Within r²SCAN, rhombohedral Ti2Nb3N5 (R-3m) (remark: doubtful: it includes the strain energy of another functional's geometry) is found to have an E_f of -1.5 eV/atom.
Within MACE-MPA-0 (machine-learned potential), rhombohedral LuInGa2O6 (R3) is found to have an E_f of -2.3 eV/atom.
Within GGA-PBEsol, Na3CuH4O4 (Cm) is found to have a volume per atom of 10 Å^3/atom.
Within PET-OMat-S (machine-learned potential), a sheet of RhO2 (-1% biaxial strain in its plane) (remark: without LO-TO splitting) is found to have a highest-frequency Γ mode without LO–TO splitting of 514 cm-1.